BEEF-vdW gives trigonal Rh5Co (P-3m1) ((0001) biaxial strain, ε = -0.5%) a magnetic moment per atom of 0.33 μ_B/atom.
PBEsol gives trigonal MnTiSb2 (P-3m1) (same cell size and shape as MnHfSb2) a magnetic moment per atom of 0.94 μ_B/atom.
rVV10 gives monoclinic TiZrVTe6 (Cm) (same cell size and shape as HfZrVTe6) a magnetic moment per atom of 0.18 μ_B/atom.
rVV10 gives trigonal Mo2Ta2S3Te5 (P3m1) (same cell size and shape as Mo2V2S3Te5) a magnetic moment per atom of 0.09 μ_B/atom.
PBEsol predicts that tetragonal Fe2PtCoNi4 (P4/mmm) has a magnetic moment per atom of 1.28 μ_B/atom.
r2SCAN predicts that orthorhombic Fe3Mn2PdNi6 (Pmm2) has a magnetic moment per atom of 1.65 μ_B/atom.
HSE06 predicts that orthorhombic Sr2Mn4PbSi3 (Amm2) (same cell size and shape as Sr2Mn4Si3Ge) has a magnetic moment per atom of 1.35 μ_B/atom.
r2SCAN predicts that tetragonal ZrMn2Pd9 (P4/mmm) (uniaxially strained by -1.2% along [100]) has a magnetic moment per atom of 0.77 μ_B/atom.
PBEsol gives monoclinic Mn3Co2Pt3Ni4 (P2/m) a magnetic moment per atom of 1.27 μ_B/atom.
PBEsol predicts that tetragonal Ni3Co4Al (P4/mmm) (same cell size and shape as Ti3Co4Al) has a magnetic moment per atom of 0.96 μ_B/atom.
r2SCAN predicts that tetragonal Co4PtPd2Ni3 (P4mm) (pressurized to 10 GPa) has a magnetic moment per atom of 1.07 μ_B/atom.
r2SCAN gives cubic TaRuCoGa (F-43m) ((111) biaxial strain, ε = -2%) a magnetic moment per atom of 0.25 μ_B/atom.
r2SCAN+SOC predicts that tetragonal LaCr2SiGeC (P4mm) has a magnetic moment per atom of 0.59 μ_B/atom.
r2SCAN predicts that tetragonal HfTaNb2Ni4Si8 (I4mm) (AFM stacking of FM (101) layers) has a magnetic moment per atom of 0.00 μ_B/atom.
PBEsol predicts that tetragonal Ca3Cr2O7 (I4/mmm) (remark: not the ground state) has a magnetic moment per atom of 0.32 μ_B/atom.
r2SCAN gives triclinic NaMnPO5 (P-1) a magnetic moment per atom of 0.00 μ_B/atom.
PBEsol predicts that rhodochrosite (MnCO3) (R-3c) (-2% uniaxial strain along [0001]) has a magnetic moment per atom of 0.00 μ_B/atom.
rVV10 predicts that Co3Ag4Cu5 (P3m1) has a magnetic moment per atom of 0.41 μ_B/atom.
PBEsol gives cubic V3NiN (Pm-3m) (same cell size and shape as V3PtN) a magnetic moment per atom of 0.00 μ_B/atom.
PBEsol+U predicts that Gd2BiO2 (I4/mmm) has a magnetic moment per atom of 2.80 μ_B/atom.
HSEsol predicts that Pd3Fe7 (C2/m) (spins alternating (010) planes) has a magnetic moment per atom of 0.00 μ_B/atom.
BLYP gives tetragonal Ba2FeTaO6 (P4/mmm) ((001) biaxial strain, ε = -0.8%) (remark: not the ground state) a magnetic moment per atom of 0.42 μ_B/atom.
r2SCAN+rVV10 predicts that monoclinic Ta2Co7 (C2/m) has a magnetic moment per atom of 1.03 μ_B/atom.
PBEsol gives Fe2Rh5Si (Pbam) a magnetic moment per atom of 1.07 μ_B/atom.